HSE gives Fe_Al in wurtzite AlN (charge 0, spin 5/2, about C3v symmetry, nucleus: N with 4 Al at 1.89 to 1.90 Å, 3.07 Å from the atom with the most spin) a principal ¹⁴N hyperfine value (smallest in size) of -0.17 MHz, a principal ¹⁴N hyperfine value (middle in size) of -0.17 MHz, a principal ¹⁴N hyperfine value (largest in size) of 0.57 MHz and a core-polarization part of the isotropic ¹⁴N hyperfine coupling of -0.08 MHz.